[DFT-r2SCAN] Li₂Ir₂Zn₃Ga(211) surface (space group Pn3̄m, #224): γ_surf = 1.51 J m-2